formula & case & functional & remark & result \\
\hline
a free-standing (100) film of 12 cation layers cut from tetragonal (P42/nmc) Hf0.5Zr0.5O2 & indexed on a 3.6 × 3.6 × 5.2 Å cell, Hf and Zr in alternate planes, bare & r2SCAN+rVV10 & not checked against measurements; it may have no barrier to the lower form; only metastable & spacing between cation layers 1 and 2 (counted from the face with the higher vacuum level) 1.486 Å; spacing between cation layers 2 and 3 (counted from the face with the higher vacuum level) 1.982 Å; spacing between cation layers 3 and 4 (counted from the face with the higher vacuum level) 1.711 Å; spacing between cation layers 4 and 5 (counted from the face with the higher vacuum level) 1.864 Å; spacing between cation layers 5 and 6 (counted from the face with the higher vacuum level) 1.709 Å; spacing between cation layers 6 and 7 (counted from the face with the higher vacuum level) 1.918 Å \\
a free-standing (011) film of 5 cation layers cut from polar orthorhombic (Pmn21) HfO2 & indexed on a 3.4 × 5.1 × 3.8 Å cell, with 1 × (F⁻ added on the positive face and O replaced by F on the negative face) per 43 Å² cell & r2SCAN+rVV10 & not checked against measurements; it may have no barrier to the lower form; only metastable & spacing between cation layers 1 and 2 (counted from the polarization's positive face) 3.010 Å; spacing between cation layers 2 and 3 (counted from the polarization's positive face) 3.040 Å; spacing between cation layers 3 and 4 (counted from the polarization's positive face) 3.048 Å; spacing between cation layers 4 and 5 (counted from the polarization's positive face) 3.046 Å \\
unsupported 6-cation-layer ZrO$_{2}$ (010) slab cleaved from the monoclinic P21/c phase & 1 NH$_{3}$(ads) per side per cell, cell area 27 Å² & r2SCAN+rVV10 & not checked against measurements & spacing between cation layers 1 and 2 (counted from the surface, mean of both faces) 2.613 Å; spacing between cation layers 2 and 3 (counted from the surface, mean of both faces) 2.626 Å; spacing between cation layers 3 and 4 (counted from the surface, mean of both faces) 2.612 Å \\